* Y₂ZnGe [P2₁/m]: DFT-r2SCAN (remark: metallic, and in good metals electrons carry most of the heat) B/G 1.54, speed of sound (longitudinal) 4.97 km s⁻¹, transverse speed of sound 2.93 km s⁻¹, average sound velocity 3.25 km s⁻¹, Debye temperature θD 338 K, amorphous limit of the lattice thermal conductivity 0.74 W/m·K
* LaCo2 [R3m]: DFT-r2SCAN elastic constant C11 136 GPa, elastic constant C12 80.2 GPa, elastic constant C13 39.6 GPa, elastic constant C33 117 GPa, elastic constant C44 27.6 GPa, elastic constant C14 6.2 GPa
* KAg₂NpCl₈ [P1̄]: r²SCAN+U calculated minimum direct energy gap 0.24 eV, calculated band gap including spin-orbit coupling 0.27 eV
* SrPt3Ga4 [P4/mmm]: DFT-r2SCAN CIE 1976 lightness 84, a* value 1, CIELAB b* 11, CIELAB chroma C* 11
* SrRhZnSn₂ [P4/nmm]: DFT-r2SCAN calculated Eg 0.0 eV
* BaCrAsO₆ [P312]: r²SCAN+U magnitude of e²qQ/h at the Cr site 40.8 MHz, highest NQR transition frequency for Cr 20.4 MHz, main component Vzz of the EFG tensor at As -0.34 ×10²¹ V/m², EFG asymmetry parameter η at the As site 0.24, magnitude of e²qQ/h at the As site 2.58 MHz, highest NQR transition frequency for As 1.30 MHz
* AuSnTe₄ [P2/m]: r²SCAN+rVV10 real part of the dielectric function at 633 nm 4.1, ε2 at 633 nm 14
* Pd₅In₂Ga [Pbam]: DFT-r2SCAN average volume of palladium atoms by Bader partitioning 17.2 Å^3, average volume of indium atoms by Bader partitioning 14.9 Å^3, average volume of gallium atoms by Bader partitioning 12.2 Å^3
* Ag2AuGe [F-43m]: DFT-r2SCAN N_4d(EF) of Ag in states/(eV·Ag atom) 0.036, N_5d(EF) of Au in states/(eV·Au atom) 0.063, N_4s(EF) of Ge in states/(eV·Ge atom) 0.022, N_4p(EF) of Ge in states/(eV·Ge atom) 0.40
* Fr2SeCl6 [Fm-3m]: DFT-HSE06 calculated Eg 3.4 eV
* Ta₄AuC₂S [P6̄m2]: DFT-r2SCAN real part of the dielectric function at 633 nm -5.2, ε2 at 633 nm 20
* Rb₄MgCdSn₂ [C2/m]: DFT-r2SCAN calculated minimum direct energy gap 0.60 eV, calculated band gap including spin-orbit coupling 0.40 eV
* AuAsTe [P1̄]: r²SCAN+rVV10 (ρλ)_max (worst transport axis) 79.7 ×10⁻¹⁶ Ω m²
* YMoSi [Pnma]: DFT-r2SCAN elastic shear modulus 74.9 GPa, Young's modulus (Y) 187 GPa, Poisson coefficient 0.25, theoretical density 6.15 g/cm³, bulk modulus 122 GPa, A^U 0.61
* CoPdCu [P4/nmm]: DFT-r2SCAN average volume of cobalt atoms by Bader partitioning 10.8 Å^3, average volume of palladium atoms by Bader partitioning 15.8 Å^3, average volume of copper atoms by Bader partitioning 11.2 Å^3
* Y2ScP2 [P4/mbm]: DFT-r2SCAN real part of the dielectric function at 633 nm 9.2, ε2 at 633 nm 11
* Ba₂MgNiIn₆ [R3̄m]: DFT-r2SCAN spectral extent of optical hyperbolicity 0.00 eV, avg. Im ε_inter for λ from 800 to 2500 nm 39
* CsK₂CrO₄ [I4̄2m]: DFT-HSE06 size of the largest magnetic moment inside any chromium atomic sphere 0.78 μB
* Ta₂Rh₉Cu [P4/mmm]: DFT-r2SCAN magnitude of e²qQ/h at the Cu site 3.39 MHz, highest NQR transition frequency for Cu 1.69 MHz
* ζ-Cu₁₀Sn₃ [P6₃/m]: DFT-r2SCAN (remark: metallic, and in good metals electrons carry most of the heat) B/G 2.60, speed of sound (longitudinal) 4.61 km s⁻¹, transverse speed of sound 2.33 km s⁻¹, average sound velocity 2.61 km s⁻¹, Debye temperature θD 323 K, amorphous limit of the lattice thermal conductivity 0.89 W/m·K
* La₂NiPt [Amm2]: DFT-r2SCAN average volume of lanthanum atoms by Bader partitioning 23.0 Å^3, average volume of nickel atoms by Bader partitioning 22.2 Å^3, average volume of platinum atoms by Bader partitioning 28.5 Å^3
* Ti₂VNiIr₂Al₂ [P4̄m2]: DFT-r2SCAN net magnetization 0.0 μ_B/atom
* ordered YIn₀.₇₅Al₀.₂₅ [P4/mmm]: DFT-r2SCAN CIE 1976 lightness 82, a* value 1, CIELAB b* -1, CIELAB chroma C* 1
* Rb6TcP4 [P63mc]: DFT-r2SCAN average on-site plus induced spin moment μs per Tc 0.75 μB
* NiCo5Te12 [C2/m]: r²SCAN+rVV10 average volume of nickel atoms by Bader partitioning 12.2 Å^3, average volume of cobalt atoms by Bader partitioning 12.0 Å^3, average volume of tellurium atoms by Bader partitioning 28.6 Å^3
* o-phosphorus(V) oxide: DFT-r2SCAN energy separation between the two highest valence bands 0.00 eV
* Mo₂MnGaN [P4/mmm]: DFT-r2SCAN elastic constant C11 447 GPa, elastic constant C12 73.7 GPa, elastic constant C13 133 GPa, elastic constant C33 307 GPa, elastic constant C44 85.1 GPa, elastic constant C66 63.6 GPa
* Zn(AsF6)2 [P-1]: r²SCAN+rVV10 elastic constant C44 20.0 GPa, elastic constant C55 19.0 GPa, elastic constant C66 19.5 GPa, elastic constant C14 -4.3 GPa, elastic constant C15 -2.1 GPa, elastic constant C16 -1.4 GPa
* Mn₂SCl₂ [P3̄m1]: r²SCAN+rVV10 shifted to the HSE06 gap static refractive index n(0) 2.09, high-frequency dielectric constant 4.35, real part of the complex refractive index at 589 nm 2.15, optical anisotropy Δn in the long-wavelength limit 0.064, birefringence at 589 nm 0.077, Abbe value 24
* cubic CsPbBr3 [Pm-3m]: r²SCAN+rVV10 ΔEf -1.5 eV/atom
* NaWCl₆ [C2/c]: r²SCAN+U+rVV10 atomic volume 25 Å3/atom
* Bi₃TeS₂ [P3̄m1]: r²SCAN+rVV10 average volume of bismuth atoms by Bader partitioning 28.1 Å^3, average volume of tellurium atoms by Bader partitioning 38.9 Å^3, average volume of sulfur atoms by Bader partitioning 28.6 Å^3